free-standing (111) slab of monoclinic (P21/c) ZrO₂ with 5 cation layers, 1 HF(ads) per side per cell, cell area 49 Å²; r2SCAN+rVV10 (remark: not checked against measurements); mean bond length in cation layer 1 (counted from the surface, mean of both faces): 2.120 Å; mean bond length in cation layer 2 (counted from the surface, mean of both faces): 2.137 Å; mean bond length in cation layer 3 (counted from the surface, mean of both faces): 2.141 Å
unsupported (110) nanosheet comprising 6 cationic layers of t-HfO₂ (P42/nmc), indexing cell: 3.6 × 3.6 × 5.2 Å, surface substitution: 3 O by 2 N, substitutions per face: 1 per 26 Å² cell; r2SCAN+rVV10 (remark: not checked against measurements; it may have no barrier to the lower form; only metastable); mean bond length in cation layer 1 (counted from the surface, mean of both faces): 2.077 Å; mean bond length in cation layer 2 (counted from the surface, mean of both faces): 2.145 Å; mean bond length in cation layer 3 (counted from the surface, mean of both faces): 2.130 Å
freestanding Hf₀.₅Zr₀.₅O₂ membrane with (011) faces and 12 cation layers, derived from the polar oIII polymorph (Pca2_1), 3 H₂O adsorbed per side and 1 H⁺ moved to the negative side from the positive side for every 37 Å², alternately stacked Hf and Zr planes, polar direction parallel to c; r2SCAN+rVV10 (remark: not checked against measurements); mean bond length in cation layer 1 (counted from the polarization's positive face): 2.113 Å; mean bond length in cation layer 2 (counted from the polarization's positive face): 2.151 Å; mean bond length in cation layer 3 (counted from the polarization's positive face): 2.139 Å; mean bond length in cation layer 4 (counted from the polarization's positive face): 2.140 Å; mean bond length in cation layer 5 (counted from the polarization's positive face): 2.140 Å; mean bond length in cation layer 6 (counted from the polarization's positive face): 2.139 Å